* IrRh (110) (space group #59), 4.4 Å film: r2SCAN WF 5.35 eV
* Ga8TeSe5S2 (space group #6), V_{S}^× defect (site 2 of 2), 32-atom cell: HISS theoretical max. energy gap near EF 0.966 eV, theoretical electronic gap between occupied and empty levels 0.966 eV
* MnCu4ZnAl2 (space group #123), V_{Cu}^× defect, 32-atom cell: PBEsol N(E) within ~0.4 eV of EF 0.395 states/eV per atom, spin polarisation in the vicinity of the Fermi level -18.49 %, total spin magnetic moment of the cell 12.6 μB, largest local magnetic moment (spin contribution) 3.180 μB
* NbPt5Pd2 (space group #139), Ta_{Nb} defect, 1 in 5: r2SCAN energy of substitution -0.26 eV
* CaNi2RuO6 (space group #146): r2SCAN lattice parameter a 5.163 Å, c-axis length 13.97 Å
* BaPbOsO6 (space group P312), neutral Pb interstitial, 27-atom cell: mBEEF total spin magnetic moment of the cell 2 μB, largest local magnetic moment (spin contribution) 0.454 μB
* antiperovskite Co3SnC, Si_{C} defect, 1 in 7: r2SCAN N(E) within ~0.4 eV of EF 0.573 states/eV per atom, spin polarisation in the vicinity of the Fermi level -30.35 %, total spin magnetic moment of the cell 16.81 μB, largest local magnetic moment (spin contribution) 1.085 μB
* LaYPd2In4 (space group #38): WC theoretical bandgap 0.00 eV
* Ti2Pt3 (001) (space group #63), 4.6 Å film: vdW-DF-cx (remark: doubtful: it includes the strain energy of another functional's geometry) E_surf 2.06 J/m²
* La2PdGa (space group #123): r2SCAN lattice parameter a 3.672 Å, c-axis length 7.652 Å, mass density 7.305 g/cm^3, mean nearest-neighbour (NN) spacing 3.204 Å, shortest interatomic contact 3.181 Å
* SnGeSeTe (11-20) (space group #160), 8.4 Å film: PBEsol E_surf 0.32 J/m²
* In4GaNAs4 (100) (space group #82), 18.2 Å film: PET-OMat-S (machine-learned potential) E_surf 0.72 J/m²
* SrPt2CuGa (100) (space group #119), 4.2 Å film: PBEsol WF 3.93 eV
* ordered Ba0.5Sr0.5Zn (space group #160), V_{Zn}^× defect (site 1 of 2), 28-atom cell: SOGGA N(E) within ~0.4 eV of EF 1.004 states/eV per atom
* Nb3W2Mo (space group P4mm): HSE06 (remark: doubtful: it includes the strain energy of another functional's geometry) heat of formation -0.08 eV/atom
* SnSi5C4Ge2 (space group #6), V_{Si}^× defect (site 3 of 5), 24-atom cell: r2SCAN+SOC N(E) within ~0.4 eV of EF 0.123 states/eV per atom
* Ca2PN3 (001) (space group #64), 5.6 Å film: r2SCAN+D3(BJ) ionization energy 4.20 eV
* Cs2PbSn2Te4 (space group #12): PBEsol wavenumber of the lowest-lying optical phonon at the Brillouin zone centre (negative if imaginary) 33.91 cm⁻¹
* NbSi7C8 (space group P-4m2), neutral Si vacancy (site 3 of 3), 64-atom cell: r2SCAN N(E) within ~0.4 eV of EF 0.080 states/eV per atom
* βII-lithium iron silicate: r2SCAN0 theoretical electronic gap between occupied and empty levels 4.556 eV, largest local magnetic moment (spin contribution) 3.507 μB
* Ti2NbAl3 (space group #164): r2SCAN N(E) within ~0.2 eV of EF 0.597 states/eV per atom
* Zn5SSe3Te (space group #8), Te_{Se}^× defect (site 2 of 3), 30-atom cell, from the pure elements: HSE06 (remark: doubtful: it includes the strain energy of another functional's geometry) defect formation enthalpy ΔHf 0.75 eV
* Mg3PdZn (space group #12): MS-B86bl N(E) within ~0.2 eV of EF 0.292 states/eV per atom
* Sc2CoGa (space group #225), V_{Co}^× defect, 32-atom cell, from the pure elements: r2SCAN (remark: not the ground state) defect formation enthalpy ΔHf 0.94 eV